Computed values

| Formula | Space group | Method | Remark | Result |
|---|---|---|---|---|
| monoclinic BrIP2Sn2 | Cm | GGA-PBEsol | doubtful | hole conductivity effective mass (directional harmonic mean) 0.587 m₀ |
| tetragonal Cs2FI | P4/mbm | GGA-PBE | - | hole conductivity effective mass (directional harmonic mean) 0.875 m₀; polycrystalline shear modulus in the Voigt-Reuss-Hill approximation 4.86 GPa; Young's modulus (Voigt–Reuss–Hill average) 12.55 GPa; elastic modulus C11 16.72 GPa; elastic modulus C12 5.69 GPa; elastic modulus C13 4.18 GPa |
| Ca4PSbO | I4mm | r2SCAN meta-GGA | - | hole conductivity effective mass (directional harmonic mean) 0.370 m₀ |
| monoclinic indium(III) bromide | C2/m | DFT-LDA | - | hole conductivity effective mass (directional harmonic mean) 1.514 m₀ |